First-principles data

r²SCAN + SOC gives electrons in the conduction band of monoclinic CsCO2N5 [C2/c] (remark: The electrons are so heavy that they may hop rather than move in bands, which the calculation assumes) a Seebeck coefficient at 900 K (doping 1e+18 per cm³) of -864 μV/K, a Seebeck coefficient at 900 K (doping 1e+19 per cm³) of -666 μV/K, a Seebeck coefficient at 900 K (doping 1e+20 per cm³) of -467 μV/K and a Seebeck coefficient at 900 K (doping 1e+21 per cm³) of -265 μV/K.
r²SCAN+rVV10 predicts that 3R-MoSeS [R3m] has a mean phonon frequency (Mo) of 239 cm-1, a mean phonon frequency (Se) of 193 cm-1 and a mean phonon frequency (S) of 314 cm-1.
DFT (r2SCAN) gives monoclinic TiPbO3 [P21/m] (at 300 K) a lattice thermal conductivity within one 100 nm grain (a) of 1.8 W/(m K), a lattice thermal conductivity within one 100 nm grain (b) of 3.3 W/(m K) and a lattice thermal conductivity within one 100 nm grain (c) of 1.2 W/(m K).
HSE06 + SOC gives electrons in the conduction band of hexagonal BaNaP [P-62m] a Seebeck coefficient at 600 K (doping 1e+18 per cm³) of -477 μV/K, a Seebeck coefficient at 600 K (doping 1e+19 per cm³) of -284 μV/K and a Seebeck coefficient at 600 K (doping 1e+20 per cm³) of -123 μV/K.
r²SCAN+rVV10 gives ScInTe3 [Cmc21] (at 600 K) a median speed (heat carriers along the best direction) of 1.3 km/s and a median lifetime (heat carriers along the best direction) of 11 ps.
DFT (r2SCAN) predicts that orthorhombic RhO2H [Pmn21] (at 300 K) has a median free path (heat carriers) of 150 nm, a median speed (heat carriers) of 3.8 km/s and a median lifetime (heat carriers) of 38 ps.
r²SCAN+U + SOC gives Ni2Sc2O7 [Fd-3m] (remark: The undoped crystal's own electrons and holes change the coefficient by 10 μV/K or more up to 10¹⁹ per cm³ at 900 K, and the second set's often at heavier doping and lower temperature too. Those values hang on the gap, and on giving electrons and holes the same relaxation time. HSE06 gives these bands a gap of 1.99 eV) a undoped Seebeck coefficient (600 K) of -249 μV/K and a undoped Seebeck coefficient (900 K) of -219 μV/K.
DFT (r2SCAN) gives tetragonal Al2SiSe [I-42d] (at 300 K) a lattice thermal conductivity within one 100 nm grain (a) of 8.8 W/(m K), a lattice thermal conductivity within one 100 nm grain (b) of 8.8 W/(m K) and a lattice thermal conductivity within one 100 nm grain (c) of 7.8 W/(m K).